[Ni(N<sub>2</sub>H<sub>4</sub>)(H<sub>2</sub>O)<sub>5</sub>]²⁺ in aqueous solution, octahedral, triplet, ligand bound by 1 amine N; ligand, in any protonation state: hydrazine | B3LYP-D4/C-PCM with no outer waters | bond length r(O-H) at the H bearing the most positive charge 0.971 Å | zero-point vibrational energy 475.3 kJ mol⁻¹ | coordination number of Ni 6
neutral complex [Ni(C<sub>4</sub>H<sub>4</sub>O<sub>4</sub>)(H<sub>2</sub>O)<sub>5</sub>] in water, octahedral, triplet, ligand bound by 1 carboxyl O; ligand, in any protonation state: succinate | B3LYP-D4/C-PCM with no outer waters | bond length r(O-H) at the H bearing the most positive charge 0.971 Å | zero-point vibrational energy 545.1 kJ mol⁻¹ | coordination number of Ni 6